Simulation summary

| Formula | System | Functional | Remark | Surface excess stress parallel to the cell edge of length 6.37 Å (positive values indicate tension) [N/m] | Surface stress σ_s perpendicular to the 6.37 Å cell vector (negative if compressive) [N/m] | Magnitude of the surface shear stress along the 6.37 Å cell edge [N/m] |
|---|---|---|---|---|---|---|
| a free-standing (110) film of 10 cation layers cut from zinc blende (F-43m) GaN | indexed on a 4.5 × 4.5 × 4.5 Å cell, 2×2 cell, with 3 HF taken up on each face per 57 Å² cell | r²SCAN+rVV10 | not checked against measurements | -0.86 | -0.29 | 0.01 |